{"compound": "Zn₂NBr", "space_group": "P3m1, No. 156", "method": "PET-OMAD-S+D3(BJ) (machine-learned potential)", "remark": "without LO-TO splitting", "highest optical phonon frequency at Γ [1/cm]": 600}
{"compound": "Co₂Pd₃Si₁₀", "space_group": "I4/mmm, No. 139", "method": "SevenNet-l3i5 (machine-learned potential)", "remark": "doubtful: it relaxed to a cell whose proportions differ from the given one's by over 8%; without LO-TO splitting", "highest optical phonon frequency at Γ [1/cm]": 394}